Calculated properties

[r²SCAN] Ca2Cl2Cu2EuO4 (I4/mmm, tetragonal): net spin moment = 0.00 μB per atom
[r2SCAN+rVV10] AgMnNaTe3 (P21/m, monoclinic): magnetic moment at the Mn site = 3.87 μB
[r²SCAN] Ag8Ga4Mg (C2/m, monoclinic): bandwidth of hyperbolic dispersion = 0.00 eV, average imaginary part of the interband relative permittivity (800–2500 nm) = 52
[r2SCAN+U] CoIrLaO6Ra (P1, triclinic): average volume per atom = 13.1 A^3/atom